Task: estimate the PBEsol result for Hf2IrPtCu2Al2 (P4mm).
Answer: average volume per atom 15 Å^3/atom